At the GGA-PBE level, tetragonal ClNPt2 (P-4m2, tetragonal) (biaxially strained by +1.6% in the (001) plane, cell otherwise fixed) shows an energy relative to the unstrained cell of 5.528 meV/atom and a mean in-plane stress, positive in tension of 3.663 GPa. At the PBE+D3(BJ) level, monoclinic bismuth disulfide (C2/m, monoclinic) (biaxially strained by +2% in the (001) plane, cell otherwise fixed) shows an energy relative to the unstrained cell of 7.210 meV/atom and a mean in-plane stress, positive in tension of 2.456 GPa.